Simulation summary

Q: What does DFT-HSE06 give for WNbV2C3 in Cm?
A: The density of states within about 0.4 eV of the Fermi level is 0.398 states/eV per atom.

Task: estimate the r²SCAN+rVV10 result for Fe substituting for Ag in AgNCO in Cmcm (1 in 8) (remark: doubtful).
Answer: lattice constant a 3.606 Å